DFT results

crystal & space group & system & theory & remark & result \\
\hline
alpha-Al2O3 & R-3c & Na on Al's site, charge +1, spin 3/2, about C3 symmetry, nucleus: Na with 6 O at 2.12 to 2.23 Å, part of the defect, 2.12 Å from the atom with the most spin & HSE06 & the ground state is unsure; the isotropic part lacks core polarization & isotropic part of the sodium-23 hyperfine tensor 11.5 MHz; axial component (A∥ − A$_{iso}$)/2 of the sodium-23 hyperfine tensor -0.99 MHz \\
amorphous In-Ga mixed oxide with a molar In-to-Ga ratio of 1:1 & - & In atom (bonded to 5 O; 3.90 Å from the defect) at an O vacancy with one H 2.6 Å away (charge -1; as H on metal; the missing O was bonded to 2 In and 1 Ga; the metals nearest to the vacant site are Ga at 1.6 Å, In at 1.9 Å, In at 2.0 Å, Ga at 3.6 Å and In at 3.7 Å) & LAK on r2SCAN geometries & such values missed their lab check, which had only other elements; a learned potential made the glass; metals trap two of the electrons, and in HSE06 such forms are almost never as stable as charge +1 & quadrupole coupling constant C_Q of ¹¹⁵In -156 MHz \\